Calculated properties

formula	space group	case	functional	result
Sc2SbSe	R-3m, no. 166	in the unit cell of Sc2SbTe	r²SCAN	elastic stiffness constant C13 25.66 GPa; elastic stiffness constant C33 87.74 GPa; elastic stiffness constant C44 37.26 GPa; VRH Poisson's ratio 0.201; longitudinal acoustic velocity (polycrystalline average) 4.386 km/s; polycrystalline shear wave velocity 2.683 km/s
CuSbAs	P213, no. 198	external pressure of 1 GPa	r²SCAN	V/N 19.5 Å^3/atom